First-principles data

Ba₂LaO₃RuS₃ in Fmm2, orthorhombic
functional: HSE06 hybrid DFT
calculated band gap: 0.73 eV

Ag₂HfS₈Sc₂Zr in C2/m, monoclinic
functional: LC-ωPBE
calculated band gap: 6.11 eV

NaSbS₂ (sodium antimony disulfide), (001) slab, roughly 11 Å in thickness, outermost Na sites occupied by Li
functional: HSEsol
calculated band gap: 0.90 eV

La3Au4Sn2 in C2/m, (010) surface, 4.7 Å film
functional: HSE06 hybrid DFT
calculated band gap: 0.00 eV

CdSnSCl2 in Cmcm
functional: evGW0@r2SCAN
calculated band gap: 3.94 eV
measured: CdSnSCl2 (orthorhombic): band gap 2.87 eV

HfSnPtS2Se4 in Cm
functional: M11
calculated band gap: 5.73 eV

Zr-Nb-Ga compound Zr₄NbGa₃ in I4/mcm, tetragonal
functional: GGA-PBEsol
calculated band gap: 0.00 eV

LiNaO₄Se in I4̄, tetragonal, (100) surface plane, 13.2 Å slab
functional: HSEsol
calculated band gap: 5.78 eV

Li2Y2I5Br3 in Cm
functional: DD-PBE0
calculated band gap: 4.16 eV

Cu8TeSe3S4 in P1
functional: HSE06 hybrid DFT
calculated band gap: 0.00 eV

Sc3Ag2Ga4 in C2/m, (010) surface, 8.8 Å film
functional: HISS
calculated band gap: 0.00 eV

Zr-Pd-Al compound ZrPd₂Al₅ in I4/mmm, tetragonal, (100) surface plane, 8.2 Å slab
functional: optB88-vdW
calculated band gap: 0.00 eV

K2CuAuCl2Br4 in I4/mmm
functional: HSE06 hybrid DFT
remark: doubtful: two programs disagree under PBEsol
calculated band gap: 1.12 eV

Mo₂S₅SeTi in Cm, monoclinic, free-standing 2D crystal, 1L
functional: HISS
calculated band gap: 0.77 eV

Ti-Sn compound Ti₂Sn in Pnma, orthorhombic
functional: TASK
calculated band gap: 0.00 eV

La-Co compound LaCo₂ in P6/mmm, hexagonal, (112̄0) surface plane, 7.8 Å slab
functional: HSE06 hybrid DFT
calculated band gap: 0.00 eV